Computed values

crystal, symmetry, functional, undoped Seebeck coefficient at 300 K [μV K⁻¹], undoped Seebeck coefficient at 600 K [μV K⁻¹], undoped Seebeck coefficient at 900 K [μV K⁻¹]
2H-InAs, -, HSE06 + SOC, -536, -273, -189
Ge2TeSe, Pmc2_1, HSE06 + SOC, 63, 74, 76